{"formula": "hydroxylated (-111) face of monoclinic-phase HfO2 bearing 2.3 terminal and 2.3 bridging OH groups per square nanometer", "case": "surface O atom (bonded to Hf, and to Hf of the adsorbate; accepting an H bond from O; level with the adsorbate-free surface's top heavy atom) beside the adsorbed product of the step O-Hf(NEtMe)3* → O-Hf(NEtMe)(NMeCHMe)* + HNEtMe (earlier: Hf(NEtMe)4 binds at O-H and loses NEtMe as HNEtMe), at a coverage of 0.76/nm²", "xc": "r²SCAN ΔSCF on r²SCAN+rVV10 geometries", "remark": "its lab check passed, but had no case like this; the product may have lower forms", "core-level O 1s binding energy (from the vacuum level of the adsorbate-free surface, calibrated to one measured line) [eV]": 534.95, "core-level O 1s binding-energy shift (relative to the substrate's own line) [eV]": -0.26, "initial-state part of the O 1s shift (relative to the substrate's own line) [eV]": -0.29, "final-state (screening) part of the O 1s shift (relative to the substrate's own line) [eV]": 0.03}